Within PBEsol against the same mixture, trigonal CaBeO$_2$ (space group P3$_1$21, no. 152) (compare: mixture) is found to have a ΔE vs. competing-phase mixture (PBEsol) of 28 meV/atom. orthorhombic potassium dihydrogen vanadate (space group Fdd2, no. 43) (compare: mixture) was studied in PBEsol against the same mixture, where its ΔE vs. competing-phase mixture (PBEsol) equals 18 meV/atom. K3Bi4Te8 (space group P-3m1) (compare: mixture) was studied in PBEsol against the same mixture, where its ΔE vs. competing-phase mixture (PBEsol) equals 42 meV/atom. Within PBEsol against the same mixture, hexagonal ZrTa$_6$B$_{14}$ (space group P6/m, no. 175) (compare: mixture) is found to have a ΔE vs. competing-phase mixture (PBEsol) of 24 meV/atom. Ni2Sb (space group Pnma) (compare: mixture) was studied in PBEsol against the same mixture, where its ΔE vs. competing-phase mixture (PBEsol) equals 100 meV/atom. Within PBEsol against the same mixture, orthorhombic Hf$_2$Ni$_3$Ge$_4$ (space group Cmce, no. 64) (compare: mixture) is found to have a ΔE vs. competing-phase mixture (PBEsol) of 14 meV/atom. Within PBEsol against the same mixture, Pt2In3 (space group P-3m1) (compare: mixture) is found to have a ΔE vs. competing-phase mixture (PBEsol) of -6 meV/atom. ZrTi2Ga (space group Cmcm) (compare: mixture) was studied in PBEsol against the same mixture, where its ΔE vs. competing-phase mixture (PBEsol) equals 16 meV/atom. Within PBEsol against the same mixture, monoclinic IrB$_3$S$_3$ (space group Cm, no. 8) (compare: mixture) is found to have a ΔE vs. competing-phase mixture (PBEsol) of 54 meV/atom. Within PBEsol against the same mixture, hexagonal BaAu$_2$ (space group P6/mmm, no. 191) (compare: mixture) is found to have a ΔE vs. competing-phase mixture (PBEsol) of -51 meV/atom. orthorhombic Sr$_2$Al$_2$O$_5$ (space group Ima2, no. 46) (compare: mixture) was studied in PBEsol against the same mixture, where its ΔE vs. competing-phase mixture (PBEsol) equals 24 meV/atom. tetragonal CaMg$_2$Al$_{20}$ (space group P4/nmm, no. 129) (compare: mixture) was studied in PBEsol against the same mixture, where its ΔE vs. competing-phase mixture (PBEsol) equals 23 meV/atom.